First-principles data

Calculations on PbHfO2S (P4/mmm) (at 6 GPa) with GGA-PBE yield a length of lattice vector a of 4.081 Å, a cell length c of 5.066 Å, a volumetric mass density of 8.849 g cm⁻³, a ⟨dNN⟩ of 2.308 Å, a minimum distance from S to its nearest neighbors of 2.533 Å and a longest S bond length in the first coordination shell of 2.886 Å.